{"compound": "InGaZnO4 (amorphous, quench rate = 270 K/ps)", "system": "In atom (with a share of the trapped electrons; neighbours O at 2.10, 2.19 and 2.23 Å; nearest metal Zn at 2.65 Å; 2.6 Å from the defect) at interstitial H (charge -1; as a hydroxyl; nearest metals Ga at 2.4 Å, In at 2.6 Å, In at 2.6 Å, Zn at 3.0 Å and Ga at 3.2 Å)", "method": "LAK on r2SCAN geometries", "remark": "such values missed their lab check, which had only other elements; a learned potential made the glass; it may ionize in a larger cell; metals trap two of the electrons, and in HSE06 such forms are almost never as stable as charge +1; includes a lasting rearrangement of the glass", "quadrupole coupling C_Q of ¹¹⁵In [MHz]": 289, "field-gradient asymmetry η": 0.73}